Mg4 O4 S1 Sr1 (C2/m) by r2SCAN → mass density 3.595 g/cm3, average nearest-neighbour interatomic distance 2.133 Å, a-axis lattice constant 11.30 Å, cell length b 3.229 Å, unit cell dimension c 7.839 Å, conventional unit cell angle β 114.9 degrees
In1 O7 Sb1 Y2 (Ama2) by r2SCAN → mass density 6.176 g/cm3, average nearest-neighbour interatomic distance 2.059 Å, a-axis lattice constant 7.465 Å, cell length b 10.40 Å, unit cell dimension c 7.289 Å, average Sb-site bond length (6 nearest neighbors) 1.972 Å
EuCuCoP₂ (europium copper cobalt phosphide) (I-4m2) by PBEsol → mass density 7.756 g/cm3, average nearest-neighbour interatomic distance 2.422 Å, a-axis lattice constant 3.867 Å, unit cell dimension c 9.633 Å, average Cu-site bond length (4 nearest neighbors) 2.282 Å
Cu2 In1 O2 Sc1 Te2 (P4mm) by r2SCAN → mass density 6.697 g/cm3, average nearest-neighbour interatomic distance 2.369 Å, a-axis lattice constant 3.860 Å, unit cell dimension c 9.555 Å, average In-site bond length (4 nearest neighbors) 2.263 Å
CuAg₄In₃ intermetallic (P-6m2) by r2SCAN → mass density 8.871 g/cm3, average nearest-neighbour interatomic distance 2.857 Å, a-axis lattice constant 3.055 Å, unit cell dimension c 19.44 Å, average Cu-site bond length (12 nearest neighbors) 2.859 Å
Ba2Mg2O2SeTe (P3m1) by r2SCAN → mass density 4.529 g/cm3, average nearest-neighbour interatomic distance 2.280 Å, a-axis lattice constant 4.320 Å, unit cell dimension c 12.75 Å, d_avg (Mg site to first-shell neighbours) 1.896 Å
AlGa4N4P (Cm) by r2SCAN → mass density 5.168 g/cm3, average nearest-neighbour interatomic distance 1.975 Å, a-axis lattice constant 17.25 Å, cell length b 3.291 Å, unit cell dimension c 4.612 Å, conventional unit cell angle β 105.4 degrees
Zn₅AuCu₂ intermetallic (I4/mmm) by r2SCAN → mass density 9.881 g/cm3, average nearest-neighbour interatomic distance 2.679 Å, a-axis lattice constant 5.388 Å, average Zn-site bond length (12 nearest neighbors) 2.684 Å
HfPdAuGa intermetallic (F-43m) by r2SCAN → mass density 13.48 g/cm3, average nearest-neighbour interatomic distance 2.805 Å, a-axis lattice constant 6.478 Å, average Au-site bond length (8 nearest neighbors) 2.805 Å
LaFeO3 (Imma) by PBEsol → mass density 7.229 g/cm3, average nearest-neighbour interatomic distance 2.028 Å, a-axis lattice constant 5.381 Å, cell length b 7.607 Å, unit cell dimension c 5.449 Å, average Fe-site bond length (6 nearest neighbors) 1.927 Å [experiment: LaFeO3 (orthorhombic perovskite, Pbnm, Pnma): density = 6.705 g/cm³ (powder, XRD Rietveld refinement)]
RhAuSn2 (P-3m1) by r2SCAN → mass density 10.80 g/cm3, average nearest-neighbour interatomic distance 2.711 Å, a-axis lattice constant 4.157 Å, unit cell dimension c 5.517 Å, average Rh-site bond length (8 nearest neighbors) 2.711 Å
TiWInC (titanium tungsten indium carbide) (P6₃mc) by r2SCAN → mass density 10.20 g/cm3, average nearest-neighbour interatomic distance 2.326 Å, a-axis lattice constant 3.094 Å, unit cell dimension c 14.08 Å, average W-site bond length (3 nearest neighbors) 2.129 Å
ZrTiGe (zirconium titanium germanide) (I4/mmm) by r2SCAN → mass density 6.477 g/cm3, average nearest-neighbour interatomic distance 2.737 Å, a-axis lattice constant 3.812 Å, unit cell dimension c 14.94 Å, minimum distance from Ti to any other atom 2.696 Å
F1 O1 Pr1 (P4/nmm) by PBEsol → mass density 7.586 g/cm3, average nearest-neighbour interatomic distance 2.335 Å, a-axis lattice constant 3.507 Å, unit cell dimension c 6.262 Å, average O-site bond length (13 nearest neighbors) 2.769 Å [experiment: F1 O1 Pr1 (phase not stated): density = 6.4 g/cm³]
LaYO₃ (lanthanum yttrium oxide) (C2/m) by r2SCAN → mass density 6.075 g/cm3, average nearest-neighbour interatomic distance 2.301 Å, a-axis lattice constant 13.58 Å, cell length b 3.839 Å, unit cell dimension c 6.540 Å, conventional unit cell angle β 117.8 degrees
As1 Ba1 Mg1 P1 Sr1 (Cmc2₁) by r2SCAN → mass density 3.969 g/cm3, average nearest-neighbour interatomic distance 2.837 Å, a-axis lattice constant 4.410 Å, cell length b 16.37 Å, unit cell dimension c 8.232 Å, average nearest-neighbor distance around Ba (CN = 9) 3.436 Å